Calculated properties

Within r2SCAN meta-GGA, Zr₆RhGa [R3̄, No. 148] is found to have a Zr 4d partial density of states at the Fermi level per eV per Zr atom of 1.19, a Rh 4d partial density of states at the Fermi level per eV per Rh atom of 0.43, a Ga 4s partial density of states at the Fermi level per eV per Ga atom of 0.027 and a Ga 4p partial density of states at the Fermi level per eV per Ga atom of 0.21. BaIr₂Sn₂ [I4/mmm, No. 139] was studied in r2SCAN meta-GGA, where its real part of the dielectric function at 633 nm equals 4.5 and its optical dielectric constant (imaginary part, 633 nm) equals 14. BaSr₂In₄ [Immm, No. 71] was studied in r2SCAN meta-GGA, where its Drude plasma frequency equals 3.57 eV, its rms band velocity at the Fermi level equals 5.84 ×10⁵ m/s, its product of resistivity and mean free path equals 24.0 ×10⁻¹⁶ Ω m², its minimum unscreened plasma frequency equals 1.80 eV, its max. plasma freq. equals 5.24 eV and its ρ0λ along the best axis equals 11.7 ×10⁻¹⁶ Ω m². Ra2AcUO6 [Fm-3m] was studied in r²SCAN+U, where its ΔHf equals -3.38 eV per atom. Within r2SCAN meta-GGA, Sc₄Ni₃Pd [R3̄m, No. 166] is found to have a nearest-neighbour bond length d(Sc–Ni) of 2.69 angstrom and a nearest-neighbour bond length d(Sc–Pd) of 2.78 angstrom. Within r2SCAN meta-GGA, CsAsF6 [R-3] is found to have a F 2p orbital occupancy per atom of 5.6 and a band center ε_2p − E_VBM of occupied F states of -1.52 eV. Mg₂VPt₃Sb₃ [Cc, No. 9] was studied in r2SCAN meta-GGA, where its V 3d orbital occupancy per atom equals 3.8, its band center ε_3d − E_VBM of occupied V states equals -2.05 eV, its Pt 5d orbital occupancy per atom equals 9.1, its band center ε_5d − E_VBM of occupied Pt states equals -4.21 eV, its Sb 5s orbital occupancy per atom equals 1.7 and its band center ε_5s − E_VBM of occupied Sb states equals -10.22 eV. Rb2ZrS3 [Cmcm] was studied in r²SCAN+rVV10, where its effective mass of holes in the c direction equals 0.36 mₑ, its mh* (∥ b) equals 1.3 mₑ and its mh* along a equals 23 mₑ.